Simulation summary

Y-doped wurtzite Al<sub>0.83</sub>Sc<sub>0.17</sub>N with Y on 2.08% of cation sites, zero pressure, one Al<sub>39</sub>Sc<sub>8</sub>YN<sub>48</sub> SQS, single-domain state by DFT (LDA) (remark: not checked against measurements) => piezoelectric stress coefficient e<sub>33</sub> 2.14 C/m2, piezoelectric stress coefficient e<sub>31</sub> -0.74 C/m2, piezoelectric stress coefficient e<sub>15</sub> -0.35 C/m2, e31,f -1.81 C/m2
Ti-alloyed polar Pca2₁ ZrO<sub>2</sub> with Ti on 6.25% of cation sites, (001) film with ε<sub>xx</sub> = ε<sub>yy</sub> = -3% in the film plane, one quasirandom Zr<sub>30</sub>Ti<sub>2</sub>O<sub>64</sub> supercell, monodomain, index 1 for the long axis, index 3 for the polarization direction relative to fluorite by DFT-r2SCAN (remark: not checked against measurements; functionals disagree widely) => piezoelectric stress coefficient e<sub>33</sub> -0.35 C/m2
Lu-doped wurtzite GaN with Lu on 16.7% of cation sites, zero pressure, one Ga<sub>40</sub>Lu<sub>8</sub>N<sub>48</sub> SQS, single-domain state by DFT (LDA) (remark: not checked against measurements) => piezoelectric stress coefficient e<sub>33</sub> 1.28 C/m2, piezoelectric stress coefficient e<sub>31</sub> -0.53 C/m2, piezoelectric stress coefficient e<sub>15</sub> -0.31 C/m2, e31,f -1.04 C/m2
Y-doped polar orthorhombic (Pca2_1) HfO<sub>2</sub> with Y on 6.25% of cation sites, compensating vacancies on 1.56% and uncompensated vacancies on 3.12% of the O sites, zero stress, single Hf<sub>30</sub>Y<sub>2</sub>O<sub>61</sub> SQS, single domain, axis 1 ∥ long axis, axis 3 ∥ P (fluorite reference) by DFT-r2SCAN (remark: not checked against measurements; an electronic state is unsure) => piezoelectric stress coefficient e<sub>33</sub> -1.33 C/m2, piezoelectric stress coefficient e<sub>31</sub> -1.41 C/m2, piezoelectric stress coefficient e<sub>32</sub> -1.24 C/m2, piezoelectric stress coefficient e<sub>15</sub> -0.21 C/m2, piezoelectric stress coefficient e<sub>24</sub> 0.56 C/m2
calcium- and titanium-codoped wurtzite AlN, with 8.33% and 8.33% of cation sites occupied, respectively, single-domain (0001) epitaxial film, -1% biaxial strain, alloy modeled by one Al<sub>40</sub>Ca<sub>4</sub>Ti<sub>4</sub>N<sub>48</sub> SQS by r2SCAN+rVV10 (remark: not checked against measurements) => piezoelectric stress coefficient e<sub>33</sub> 1.45 C/m2, piezoelectric stress coefficient e<sub>31</sub> -0.60 C/m2, piezoelectric stress coefficient e<sub>15</sub> -0.40 C/m2, e31,f -1.14 C/m2
orthorhombic Pca2₁ ZrO<sub>2</sub> with Ce on 6.25% of cation sites, the dopants ordered in consecutive neighbouring cation planes perpendicular to the polar phase's b axis, no applied stress, Zr<sub>30</sub>Ce<sub>2</sub>O<sub>64</sub> model cell, single-domain crystal, axis convention: 1 the longest axis, 3 parallel to P on the fluorite-referenced branch by DFT-r2SCAN (remark: not checked against measurements) => piezoelectric stress coefficient e<sub>33</sub> -1.65 C/m2, piezoelectric stress coefficient e<sub>31</sub> -1.92 C/m2, piezoelectric stress coefficient e<sub>32</sub> -1.93 C/m2, piezoelectric stress coefficient e<sub>15</sub> -0.28 C/m2, piezoelectric stress coefficient e<sub>24</sub> 0.73 C/m2
wurtzite Al<sub>0.67</sub>Sc<sub>0.33</sub>N in which Hf replaces 4.17% of the cations and C replaces 4.17% of the anions, zero pressure, one Al<sub>30</sub>Sc<sub>16</sub>Hf<sub>2</sub>C<sub>2</sub>N<sub>46</sub> SQS, single-domain state by r2SCAN+rVV10 (remark: not checked against measurements) => piezoelectric stress coefficient e<sub>33</sub> 2.86 C/m2, piezoelectric stress coefficient e<sub>31</sub> -0.76 C/m2, piezoelectric stress coefficient e<sub>15</sub> -0.20 C/m2, e31,f -2.75 C/m2
Pca2₁ Hf<sub>0.5</sub>Zr<sub>0.5</sub>O<sub>2</sub>, (011) film with ε<sub>xx</sub> = ε<sub>yy</sub> = -3% in the film plane, one quasirandom Hf<sub>16</sub>Zr<sub>16</sub>O<sub>64</sub> supercell, monodomain, index 1 for the long axis, index 3 for the polarization direction relative to fluorite by r2SCAN+rVV10 (remark: not checked against measurements) => piezoelectric stress coefficient e<sub>33</sub> -1.84 C/m2, piezoelectric stress coefficient e<sub>31</sub> -0.80 C/m2, piezoelectric stress coefficient e<sub>32</sub> -1.44 C/m2, piezoelectric stress coefficient e<sub>15</sub> 0.05 C/m2, piezoelectric stress coefficient e<sub>24</sub> 0.98 C/m2
Ca-doped wurtzite ZnO with Ca on 16.7% of cation sites, zero pressure, one Zn<sub>40</sub>Ca<sub>8</sub>O<sub>48</sub> SQS, single-domain state by DFT-HSE06 (remark: not checked against measurements) => piezoelectric stress coefficient e<sub>33</sub> 1.43 C/m2, piezoelectric stress coefficient e<sub>31</sub> -0.58 C/m2, piezoelectric stress coefficient e<sub>15</sub> -0.40 C/m2, e31,f -1.46 C/m2
wurtzite ZnO with Ti on 2.08% of the cation sites and compensating vacancies on 2.08% of the cation sites, stress-free, one quasi-random Zn46TiO48 cell, single domain by DFT-r2SCAN (remark: not checked against measurements) => piezoelectric stress coefficient e<sub>33</sub> 1.23 C/m2, piezoelectric stress coefficient e<sub>31</sub> -0.64 C/m2, piezoelectric stress coefficient e<sub>15</sub> -0.48 C/m2, e31,f -1.26 C/m2
wurtzite AlN with Zn on 16.7% of the cation sites and Zr on 16.7% of the cation sites, (0001) film at 0% biaxial strain, one quasi-random Al32Zn8Zr8N48 cell, single domain by r2SCAN+rVV10 (remark: not checked against measurements) => piezoelectric stress coefficient e<sub>33</sub> 2.09 C/m2, piezoelectric stress coefficient e<sub>31</sub> -0.68 C/m2, piezoelectric stress coefficient e<sub>15</sub> -0.33 C/m2, e31,f -1.65 C/m2
wurtzite AlN in which Mg replaces 2.08% of the cations and O replaces 2.08% of the anions, zero pressure, one Al<sub>47</sub>MgN<sub>47</sub>O SQS, single-domain state by DFT-PBEsol (remark: not checked against measurements) => piezoelectric stress coefficient e<sub>33</sub> 1.61 C/m2, piezoelectric stress coefficient e<sub>31</sub> -0.64 C/m2, piezoelectric stress coefficient e<sub>15</sub> -0.35 C/m2, e31,f -1.14 C/m2